{"formula": "orthorhombic Ru2MoB", "sg": "Cmcm", "xc": "DFT (r2SCAN)", "formation enthalpy [eV atom⁻¹]": -0.22}
{"formula": "monoclinic ThGeF8", "sg": "Pm", "xc": "r²SCAN+rVV10", "formation enthalpy [eV atom⁻¹]": -3.49}
{"formula": "tetragonal NiTlCs2O4", "sg": "I-4", "xc": "r²SCAN+U", "formation enthalpy [eV atom⁻¹]": -1.12}
{"formula": "CoNb2S4", "sg": "Pc", "xc": "r²SCAN+rVV10", "formation enthalpy [eV atom⁻¹]": -1.11}
{"formula": "kesterite copper nickel tin sulfide", "xc": "DFT (PBE)", "formation enthalpy [eV atom⁻¹]": -0.32}
{"formula": "monoclinic Sn2AgSe3", "sg": "C2/m", "xc": "DFT (PBE)", "formation enthalpy [eV atom⁻¹]": -0.32}
{"formula": "monoclinic Nb2Br7Cl", "sg": "Cc", "xc": "r²SCAN+D4", "formation enthalpy [eV atom⁻¹]": -1.09}
{"formula": "orthorhombic AlNiSc", "sg": "Cmcm", "xc": "DFT (r2SCAN)", "formation enthalpy [eV atom⁻¹]": -0.63}
{"formula": "orthorhombic Gd2Si2B3", "sg": "Immm", "xc": "DFT (PBE)", "formation enthalpy [eV atom⁻¹]": -0.57}
{"formula": "CrSi", "sg": "Pm-3m", "case": "no spin", "xc": "DFT (PBE)", "formation enthalpy [eV atom⁻¹]": -0.02, "measured": "CrSi (P213): formation enthalpy -15 kcal/mol (298 K)"}
{"formula": "triclinic Ag5Cs13F19", "sg": "P-1", "xc": "DFT (r2SCAN)", "formation enthalpy [eV atom⁻¹]": -2.36}
{"formula": "Na4SnO3", "sg": "Cc", "xc": "DFT (PBE)", "formation enthalpy [eV atom⁻¹]": -1.34}